DFT results

* ordered MgSn₀.₇₅Ge₀.₂₅N₂ (space group P1): HSE06 mean distance from Sn to its 4 nearest neighbours 2.055 Å
* Cd3 K3 Na3 Pb1 S12 Sn2 (space group C2): r2SCAN mean distance from Sn to its 4 nearest neighbours 2.398 Å, mean distance from Pb to its 4 nearest neighbours 2.491 Å
* ordered CdSnP₁.₅As₀.₅ (space group C2): r2SCAN mean distance from Sn to its 4 nearest neighbours 2.548 Å
* SnGeSe2S2 (space group P1): r²SCAN+D3(BJ) mean distance from Sn to its 4 nearest neighbours 2.482 Å
* ordered Cu₂ZnSnSe₀.₅S₁.₅Te₂ (space group Cm): r2SCAN mean distance from Sn to its 4 nearest neighbours 2.645 Å
* Ge6 Pb1 Si4 Sn1 (space group C2): r2SCAN mean distance from Sn to its 4 nearest neighbours 2.620 Å, mean distance from Pb to its 4 nearest neighbours 2.667 Å
* ordered BaSn₀.₂₅Ge₀.₇₅O₃ (space group P1): r2SCAN mean distance from Sn to its 4 nearest neighbours 1.985 Å
* ordered Sn₀.₂₅Ge₁.₇₅Te (space group Cm): rVV10 mean distance from Sn to its 4 nearest neighbours 2.681 Å, mean distance from Ge to its 4 nearest neighbours 2.611 Å
* Mg2Y2Rh4Sn3Si (space group Cm): r2SCAN mean distance from Sn to its 4 nearest neighbours 2.681 Å, mean distance from Si to its 4 nearest neighbours 2.454 Å
* As1 Cd1 Sb1 Sn1 (space group Cc): r2SCAN mean distance from Sn to its 4 nearest neighbours 2.734 Å
* ordered Sn₁.₅Si₁.₅N₄ (space group Cc): r2SCAN mean distance from Sn to its 4 nearest neighbours 2.025 Å
* C1 Ge3 Si5 Sn1 (space group Cm): r2SCAN mean distance from Sn to its 4 nearest neighbours 2.535 Å, mean distance from C to its 4 nearest neighbours 2.090 Å
* ordered ZnSn₀.₂₅Ge₀.₇₅N₂ (space group P1): r2SCAN mean distance from Sn to its 4 nearest neighbours 2.047 Å
* Ge1 N4 Sn2 (space group Imma): r2SCAN mean distance from Sn to its 4 nearest neighbours 2.113 Å
* ordered Sn₀.₂₅Ge₀.₂₅Si₀.₅O₂ (space group P1): r2SCAN mean distance from Sn to its 4 nearest neighbours 1.945 Å